{"formula": "3C-SiC", "sg": "F-43m, cubic", "case": "Al_i, q = +3, without phonon-carrier scattering", "xc": "PBEsol (partly with r²SCAN force constants) + T-matrix and Boltzmann transport", "remark": "the same calculation in r2SCAN missed its lab check on dopants that give free carriers; the defect's scattering is probably a little low; may not be converged in the phonon mesh", "lattice heat conductivity for 1 × 10¹⁷ defects per cubic centimetre at 300 K [W/m-K]": 482, "lattice component of the thermal conductivity at 300 K with 1 × 10¹⁸ defects per cm³ [W/m-K]": 474, "lattice thermal conductivity at 300 K for a defect concentration of 1 × 10¹⁹ cm⁻³ [W/m-K]": 418, "kph (300 K, defect conc. 1e20 cm⁻³) [W/m-K]": 264, "κL at 300 K with 1 × 10²¹ defects/cm³ [W/m-K]": 124}